Computed values

Calculations on spinel CdAl2O4 [Fd-3m] with the study of doping limits (r²SCAN, against HSE06's band edges) yield an n-type doping limit (E_CBM − EF) of 0.94 eV and a p-type pinning level E_pin − E_VBM of 2.49 eV. Calculations on Zn4Fe4Rh3VO16 [#12] with r²SCAN+U yield a ΔEf of -1.62 eV/atom. With r²SCAN, we obtain for a (0001)-oriented CuGeAsSe surface [#160] (slab: large) a r2SCAN Ead(COOH) of -0.20 eV, a r2SCAN Ead(HCOO) of -1.07 eV and an E_ads(COOH) − E_ads(HCOO) (r2SCAN) of 0.87 eV. With r²SCAN, we obtain for Nb2Mo3Ga3 [#193] a D_calc of 8.90 g/cm3, an energy above the convex hull of competing phases of 269 meV/atom, a cohesive energy (E_coh) of 4.82 eV/atom and a density of states at the Fermi energy of 0.58 per eV per atom. Calculations on the (10-1) surface of Cu8In7SbSe8S8 [C2] with r²SCAN yield a surface energy σ of 0.38 J m-2. Calculations on FeTe8S7O32 [#1] with r²SCAN yield a ΔEf of -1.05 eV/atom. With r²SCAN+U+rVV10, we obtain for Mg4NiO4(OH)2 [#166] a calculated bandgap energy of 3.96 eV. With r²SCAN+rVV10, we obtain for AgHg2GaTe4 [#121] a ΔEf of -0.23 eV/atom. Calculations on a (110)-oriented Heusler Co2FeGe surface [#225] with RPBE yield a RPBE adsorption energy of N of -0.18 eV. With r²SCAN, we obtain for La2Ag2Zn15 [#166] a net magnetic moment μ of 0.00 μ_B/atom. Calculations on MgGa2SiN4 [Pmn21] with a search for surface states (r²SCAN) (remark: may differ on a face or cut of like energy) yield a calculated energy range of the band gap covered by surface states of 0.73 eV, a calculated energy by which filled surface states extend into the bandgap of 0.32 eV and a calculated extent of unoccupied surface states into the band gap of 0.41 eV. With a hydrogen-like model (on r²SCAN+rVV10's band mass), we obtain for the Br_Se defect in MgIn2Se4 [#166] (remark: a hydrogen-like estimate) a deepest defect energy level above the VBM or below the CBM, whichever is closer (DFT-HSE06) of 0.02 eV and a HSE06 bromine donor ionization energy of 0.02 eV.